Simulation summary

HSE06 hybrid DFT run on TaPt2 (No. 139), (001) surface, 16.8 Å film finished: electron work function = 5.5 eV
r2SCAN meta-GGA run on IrSbTe (No. 198), (001) surface, 9.6 Å film finished: γ_surf = 1.0 J/m²
r2SCAN meta-GGA run on In9Ga2Sn (No. 47) finished: a = 4.334 Å, cell parameter along the b axis = 4.976 Å, lattice constant c = 13.94 Å
r2SCAN meta-GGA run on SrY4Se5 (No. 166) finished: E_f = -2.1 eV atom⁻¹
r2SCAN meta-GGA run on LaZn5Ga2 (No. 71), Ge at the Ga position (Ge_Ga), 1 in 8 finished: a = 4.102 Å, cell parameter along the b axis = 7.116 Å, lattice constant c = 9.776 Å, average distance from the dopant site to its 7 nearest neighbors = 2.631 Å, volumetric strain based on volume per atom = 0.076 %
SG4 run on Cs2SrSn2Se4 (No. 12), (010) surface, 6.3 Å film (remark: doubtful: the cells may differ in a second way, such as a distortion that only some of them made, so their differences needn't come from the stated change) finished: γ_surf = 0.3 J/m²
DD-r2SCANH run on RbK3Cu2As2 (No. 6), Ag at the Cu position (Ag_Cu), 1 in 8 finished: computed largest gap near EF = 2.259 eV, computed energy separation between the highest filled and lowest empty states = 2.259 eV
HSE12 run on HfTi5In6 (Immm), (001) surface, 12.6 Å film (remark: doubtful: it includes the strain energy of another functional's geometry) finished: γ_surf = 1.5 J/m²